First-principles data

| crystal | case | functional | remark | result |
|---|---|---|---|---|
| parallel bilayer of H-MoTe2 midway between AbA BcB and AbA CaC stacking | compressed along the stacking direction at 2 GPa, stacking written bottom first, anions in caps | LDA | not checked against measurements | energy (enthalpy) relative to AbA BcB stacking 48.33 meV per unit cell; interlayer spacing between the facing atomic planes 3.266 Å |
| parallel bilayer of MoSe2 with its upper layer shifted 5/12 of the cell's long diagonal from AbA AbA stacking | under a vertical pressure of 8 GPa, sites lettered from the bottom, anions in capitals, AbA BcB is at 1/3 | r2SCAN+rVV10 | not checked against measurements | energy (enthalpy) relative to AbA BcB stacking 33.86 meV per unit cell; interlayer spacing between the facing atomic planes 2.759 Å; electrostatic potential step (vacuum above minus below) -84.5 mV |